Calculated properties

With r²SCAN, we obtain for the (110) surface of Ca2BiAs (P4/mmm) (12.5 Å film) a mean distance to the nearest neighbour of 3.124 Å, a distance between the film's outermost nuclei of 10.58 Å and a shortest distance between two atoms of 3.035 Å.